Formula & Symmetry & System & Functional & Result \\
\hline
Bi$_{4}$As$_{2}$S$_{3}$ & C2/m & - & r2SCAN+rVV10 & heat of formation -0.23 eV atom⁻¹ \\
MgNiMnO4 & Pmma & - & r2SCAN+U & modulus of rigidity (G) 90 GPa; Young's modulus of elasticity 223 GPa \\
MnNaOF$_{2}$ & Cmcm & - & r2SCAN+U & atomic volume 12.0 Å^3/atom \\
spinel cobalt dioxide & - & - & r2SCAN+U & theoretical smallest direct band-gap energy E$_{g}$,dir 1.47 eV \\
ZnWN2 & R3m & - & r2SCAN meta-GGA & modulus of rigidity (G) 125 GPa; Young's modulus of elasticity 326 GPa \\
CdLi$_{2}$Ge & P4/nmm & - & G₀W₀@HSE06 with spin-orbit coupling & E$_{inv}$ (G0W0, negative for inverted bands) 0.13 eV; energy margin of the topological classification (G0W0) 0.13 eV \\
Ag3RuCl6 & P21/c & - & r2SCAN+rVV10 & crystal density 5.09 g/cm³; formation energy with respect to competing phases 11 meV/atom; cohesion energy 3.13 eV atom⁻¹ \\
In3AlO6 & P-1 & no spin & r2SCAN+U & heat of formation -2.25 eV atom⁻¹ \\
MgMn2Rh2P4 & P21/m & - & r2SCAN+rVV10 & heat of formation -0.64 eV atom⁻¹ \\
(111)-oriented Hg$_{2}$AuIrRh$_{2}$Y$_{2}$ surface & Pmmm & - & r2SCAN+rVV10 & work function φ 3.99 eV \\
KMoO$_{6}$P & Fddd & - & r2SCAN+rVV10 & magnetic moment 0.00 μB/atom \\
Al3Sn2F17 & R-3m & - & r2SCAN meta-GGA & heat of formation -3.25 eV atom⁻¹ \\
Al$_{2}$Mn & I4$_{1}$/amd & - & r2SCAN meta-GGA & atomic volume 14.1 Å^3/atom \\
CsBO$_{2}$ (cesium metaborate) & I4/mcm & (101) slab & r2SCAN meta-GGA & specific surface energy 0.22 J/m2 \\
Al$_{5}$In$_{4}$Be$_{4}$LiSi$_{6}$N$_{20}$ & Pc & - & r2SCAN meta-GGA & formation energy with respect to competing phases 52 meV/atom \\
Ti$_{4}$RhN$_{3}$ & P6$_{3}$/mmc & - & r2SCAN meta-GGA & bulk modulus K 251 GPa \\
In$_{2}$GeTe$_{4}$ & P$\bar{1}$ & - & r2SCAN+rVV10 & heat of formation -0.28 eV atom⁻¹ \\
Pb$_{2}$S & P$\bar{3}$ & - & r2SCAN+rVV10 & theoretical energy band gap 0.00 eV \\
K$_{8}$Sr$_{2}$W$_{4}$ReO$_{24}$As & P1 & start: r²SCAN & derived from DFT (r2SCAN) & band gap of the r2SCAN starting point for G0W0 2.54 eV \\
OsFeO$_{4}$ & P2/c & - & r2SCAN meta-GGA & maximum local moment m$_{max}$ 3.71 μB; magnetization 0.00 T; energy of the lowest non-ferromagnetic order relative to the ferromagnetic state -45 meV per magnetic atom \\
FeHoC$_{2}$ & Amm2 & - & r2SCAN meta-GGA & atomic volume 12.1 Å^3/atom \\
Hf2Si & Fddd & (010) surface & r2SCAN meta-GGA & work function φ 3.57 eV \\
FeMn$_{3}$Ge$_{3}$ & Cmc2$_{1}$ & - & r2SCAN meta-GGA & heat of formation -0.10 eV atom⁻¹ \\
Pt$_{3}$Y$_{2}$Si & Pmc2$_{1}$ & treated as non-magnetic & r2SCAN meta-GGA & atomic volume 18.9 Å^3/atom \\